First-principles data

Compound, Space group, Case, Theory, Remark, Bulk modulus B_0 [GPa], expt.
rhombohedral Cu₃AgCo, "R3m, rhombohedral", -, EAM (force field), -, 122, -
tetragonal MgRb₂H₄, "I4/mmm, tetragonal", -, HSE06 hybrid DFT, -, 20, -
monoclinic Be₂Ge₂P₃Bi, "C2, monoclinic", -, DFT (PBEsol), -, 76, -
Mn3NbFe2, P4/mmm, -, SevenNet-0 (machine-learned potential), doubtful: it relaxed to a cell whose proportions differ from the given one's by over 8%, 209, -
monoclinic La₃GeS₂, "C2/c, monoclinic", -, PET-OMAD-S (machine-learned potential), -, 71, -
orthorhombic Cu₃Ta, "Pmmn, orthorhombic", -, DFT (PBEsol), -, 193, -
rhombohedral InLaBi₂O₆, "R3, rhombohedral", -, MACE-MPA-0+D3(BJ) (machine-learned potential), -, 84, -
tetragonal Ni₇Mn, "I4/mmm, tetragonal", -, MEAM (force field), -, 183, -
Mg3Be2Se4Te, R3m, -, PET-OMat-S (machine-learned potential), -, 49, -
rhombohedral ZrSe₂, "R3̄m, rhombohedral", -, DFT-LDA, -, 35, -
cubic NbTi₃N, "Pm3̄m, cubic", -, r2SCAN meta-GGA, -, 181, -
orthorhombic CsPo, "Pbam, orthorhombic", -, DFT (PBEsol), -, 14, -
hexagonal LuF₃, "P6₃/m, hexagonal", -, PBEsol+U, -, 82, -
triclinic Cd₄Mg₂Se₅S, "P1, triclinic", -, PET-OMat-S (machine-learned potential), -, 46, -
Ru4Ir5, I4/mmm, -, HSE06 hybrid DFT, -, 384, -
monoclinic PdIrCoY₄, "P2/m, monoclinic", -, SevenNet-l3i5 (machine-learned potential), -, 75, -
tetragonal Ga₄Cu₃NiCa₂, "P4̄m2, tetragonal", -, MACE-MPA-0 (machine-learned potential), -, 63, -
monoclinic CdPb₃SSe₃, "Cm, monoclinic", -, DFT (PBEsol), -, 57, -
orthorhombic Al₅InPAs₅, "Pmm2, orthorhombic", -, SevenNet-l3i5+D3(BJ) (machine-learned potential), -, 70, -
ZrTi3Bi2P2, P3m1, -, PET-MAD-S 1.6 (machine-learned potential), -, 105, -
TaCu5, Cmmm, -, r2SCAN meta-GGA, -, 172, -
tetragonal FeLuNO, "P4/mmm, tetragonal", -, r2SCAN meta-GGA, -, 167, -
orthorhombic IrPTe, "Pmn2₁, orthorhombic", -, DFT (PBEsol), -, 164, -
orthorhombic GaScGe, "Cmcm, orthorhombic", -, PET-OMat-S (machine-learned potential), -, 75, -
tetragonal IrV, "P4/mmm, tetragonal", same cell size and shape as VCu, HSE06 hybrid DFT, -, 444, -
rhombohedral AgCu₂Sn₃S₈, "R3̄m, rhombohedral", -, PET-OMat-S (machine-learned potential), -, 50, -
orthorhombic LiSb₃O₄Br₂, "Amm2, orthorhombic", -, DFT (PBEsol), -, 52, -
hexagonal In₃PdIrNb₃, "P6̄, hexagonal", -, SevenNet-l3i5 (machine-learned potential), -, 143, -
tetragonal Pt₅Cr, "P4/mmm, tetragonal", -, DFT (PBEsol), -, 288, -
NbO2, I41/amd, -, HISS, -, 225, NbO2 (I41/a): bulk modulus 235 GPa
tetragonal SnMo₆Si, "P4/mmm, tetragonal", -, PET-MAD-S 1.6 (machine-learned potential), -, 207, -
monoclinic Pt₂ZrSe₆, "C2/m, monoclinic", -, PET-MAD-S 1.6+D3(BJ) (machine-learned potential), -, 38, -